PBEsol+DMFT run on V4AuC2S (P-6m2) finished: largest long-lived d-shell local moment in the paramagnetic state = 0.178 μ_B, highest instantaneous on-site magnetic moment of the d electrons = 1.806 μ_B
DFT (PBEsol) run on V₂ZrTe₆, Bi at the Te position (next to 2 V and 1 Zr) in a sheet, 1/18 substitution finished: substitution energy E_sub = 1.11 eV